Simulation summary

1. bare hexagonal La2O3(0001), reacted acetylacetone (enol) (split into C5H7O2 (on La) and H (on O)), coverage 0.83 per nm²: r2SCAN on r2SCAN+rVV10 geometries (remark: other products may be lower) shift of the vacuum level by the adsorbate (relative to the adsorbate-free surface) -0.57 eV